DFT results

Ag3Au3In [R3]
functional: r2SCAN
formation energy: -0.11 eV/atom

ZnMgAsI [P-3m1], temperature: 900, carriers: electrons, doping: 19
functional: AMSET, without screening, in r2SCAN with spin-orbit coupling
Seebeck coefficient with 10¹⁹ electrons per cm³ at 900 K by AMSET: -488 μV/K

SnMg6Ca3GeSi3 [P63]
functional: r2SCAN
bulk modulus: 53 GPa

CuPS [P31], carriers: electrons
functional: HSE06 with spin-orbit coupling where it matters, at 300 K
density-of-states mass of the electrons in HSE06: 1.30 mₑ

SnPd2Sr [R-3m]
functional: isotropic Eliashberg theory in r2SCAN
superconducting temperature by isotropic Eliashberg theory in r2SCAN: 0.1 K

SnIn2Cu4 [Cmcm], (310) surface plane
functional: r2SCAN
surface energy: 0.91 J/m2

Cd3SeS2 [P-3m1]
functional: r2SCAN+rVV10
formation energy: -0.71 eV/atom

Ru3CoSb9Te3 [R3]
functional: r2SCAN
formation energy: -0.26 eV/atom